Simulation summary

* VMo intermetallic in #227, (110) face, 12.9 Å thick film: hybrid DFT (HSE06) (remark: doubtful: it includes the strain energy of another functional's geometry) surface energy per unit area 3.1 J m-2
* hafnium tantalum carbide (Hf2Ta2C3) in #2, neutral C_i, 35 atoms per supercell, pure elements as reference: hybrid DFT (HSE06) (remark: doubtful: it includes the strain energy of another functional's geometry) defect formation energy -1.0 eV
* stannite ZnCu2SiTe4, Sn_Si, site fraction 1/4: DFT (PBEsol) substitutional energy -0.2 eV
* Ta2Co2Al in P4/mbm: SevenNet-0 (machine-learned potential) (remark: without LO-TO splitting) highest optical phonon frequency at Γ 296 cm-1
* BaMg2Sn2 intermetallic in #129: DFT (r2SCAN) lattice parameter a 4.925 Å, cell length c 24.26 Å, calculated density 4.779 g/cm³, average nearest-neighbor distance ⟨dNN⟩ 3.064 Å, minimum atomic pair distance r_min 2.835 Å
* cesium uranium iodide (Cs2UI6) in #164, (10-10) face, 14.3 Å thick film: DFT (r2SCAN) VBM depth below vacuum 5.1 eV
* Hf3Pt2NiAl3 intermetallic in #157, neutral V_Pt, 27 atoms per supercell, pure elements as reference: hybrid DFT (HSE06) (remark: doubtful: it includes the strain energy of another functional's geometry) defect formation energy 3.9 eV
* zinc molybdenum oxide (ZnMoO4), Cd_Zn in a sheet, site fraction 1/6: DFT (r2SCAN) (remark: doubtful) electron affinity (EA) 4.5 eV
* h-WO3 in #191, Pt_W, with 16.7% platinum: TASK net magnetic moment of the simulation cell (spin only) 1.998 μB, maximum site-projected spin moment 0.606 μB
* ZnSiO3 in Pnc2, (010) surface, 10.8 Å film: DFT (r2SCAN) VBM depth below vacuum 7.0 eV
* TaRuAu in I4mm, (110) surface, 7.0 Å film: WC workfunction 4.9 eV
* Sb4SeTe5 in #44: r2SCAN+D4 electronic DOS in a window of about ±0.2 eV centered on the Fermi energy 0.639 states/eV per atom
* titanium platinum nickel silicide (TiPt4Ni3Si8) in #6: v2-sregTM electronic DOS in a window of about ±0.4 eV centered on the Fermi energy 0.415 states/eV per atom
* yttrium hafnium zirconium nitride (YHf2Zr3N6) in #12: DFT (PBEsol) Debye temperature from elastic constants 597.6 K
* Ga8PAs4Sb3 in Cm, neutral Sb vacancy (site 3 of 3), 32-atom cell, from the pure elements: DFT (PBEsol) defect formation energy 2.3 eV
* Sr2AsI, (11-20)-cut slab, thickness ≈ 9 Å, indices referred to the ordered cell: hybrid DFT (HSE06) electron affinity (EA) 2.1 eV
* Ca4GeP in P4/mmm, Sc substituting for Ca, 1 in 16: DFT (PBEsol) electronic DOS in a window of about ±0.4 eV centered on the Fermi energy 0.467 states/eV per atom
* Zr8C3N4 in #12: DFT (r2SCAN) lattice parameter a 9.270 Å, b 9.289 Å, cell length c 6.560 Å
* barium silver silicide (BaAgSi) in #71: hybrid DFT (HSE06) electronic DOS in a window of about ±0.2 eV centered on the Fermi energy 0.478 states/eV per atom
* Mo2V2Ge3Si5 in #38, W_V (next to 3 Ge and 7 Si), site fraction 1/6: MS-PBEl electronic DOS in a window of about ±0.4 eV centered on the Fermi energy 0.328 states/eV per atom
* strontium titanium oxide (SrTiO3) in #167, La_Sr, site fraction 1/8: DFT (PBEsol) (remark: doubtful) substitutional energy -1.2 eV
* tin germanide (Sn5Ge11) in #115, neutral V_Sn (site 3 of 3), 32-atom host supercell: hybrid DFT (HSE06) theoretical energy separation between the highest filled and lowest empty states 0.000 eV
* AuIn2 intermetallic in #225, Mo_Au, site fraction 1/8: DFT (r2SCAN) (remark: doubtful) substitutional energy 2.5 eV
* Ni2CuBi4 intermetallic in #11, Ag_Cu, site fraction 1/4: DFT (PBEsol) lattice parameter a 3.922 Å, b 12.59 Å, cell length c 6.708 Å, average nearest-neighbor distance at the 2-coordinate dopant site 2.515 Å, change in cell volume per atom 1.292 %
* CsAlSe2 in C2/c: DFT-LDA hole effective mass mh* harmonically averaged over directions 1.518 m0
* yttrium rhodium silicide (Y2Rh3Si) in #166, neutral V_Y, 24 atoms per supercell, pure elements as reference: DFT (r2SCAN) defect formation energy 2.0 eV
* Mn2Pt5NiLa4Si8 in #42: SevenNet-l3i5 (machine-learned potential) K0 119 GPa
* Sr6ZnBi2 intermetallic in #157: optB88-vdW electronic DOS in a window of about ±0.4 eV centered on the Fermi energy 0.758 states/eV per atom
* VTaRuTiO8 in #44: DFT (PBEsol) electronic DOS in a window of about ±0.4 eV centered on the Fermi energy 0.384 states/eV per atom, highest Γ-point phonon frequency of the simulation cell 755.9 cm-1, maximum site-projected spin moment 0.419 μB
* ZrPt4Pd in Cmcm, (010) surface, 11.9 Å film: DFT (r2SCAN) theoretical E_gap 0.0 eV
* calcium indium gallium fluoride (CaInGaF6) in #149: hybrid DFT (HSE06) theoretical largest energy gap near the Fermi level 5.112 eV, theoretical energy separation between the highest filled and lowest empty states 5.112 eV
* Ga4TeS3 in #8, P_S (site 1 of 3), site fraction 1/12: HSE06+D3(BJ) theoretical largest energy gap near the Fermi level 1.435 eV, theoretical energy separation between the highest filled and lowest empty states 0.000 eV